Crystal; Symmetry; Case; Theory; Remark; Result
Ge5TeY8; I-4, tetragonal; neutral carbon at an interstitial site, relative to the pure elements, supercell of 28 atoms; rev-vdW-DF2; doubtful: it includes the strain energy of another functional's geometry; formation enthalpy 0.90 eV
Cr2TeO6; P42/mnm; (001) surface, 4.6 Å film; GGA-PBEsol; doubtful; electron work function 5.08 eV